Computed values

LDA predicts that Cu substituting for Cd in CdAs2 (I4122) (1 in 8) (remark: doubtful: it includes the strain energy of another functional's geometry) has a substitution energy of 1.00 eV.
PET-MAD-S 1.6 (machine-learned potential) predicts that a (100) slab of Al$_3$ZnPt$_4$ (I4/mmm, tetragonal) (thickness t = 10.0 Å) has a surface energy of 1.55 J/m².
PBEsol gives a S substitutional on O (SO) (4-fold site) in M-TaGdO$_4$ (1/16 substitution) a lattice constant a of 7.137 Å, a lattice constant b of 11.15 Å, a lattice constant c of 5.151 Å, a mean distance from the doped site to its nearest neighbour of 2.389 Å and a change in volume per atom of 4.728 %.
r2SCAN predicts that a neutral Rb-site vacancy (VRb) (site 1 of 2) in SnPbZn$_2$Rb$_4$ (Amm2, orthorhombic) (32-atom simulation cell) (remark: doubtful: the moment doesn't fit the electron count, so bands are partly filled on this k-mesh) has a net spin moment of the cell of 0.750 μB and a largest spin moment on one atom of 0.086 μB.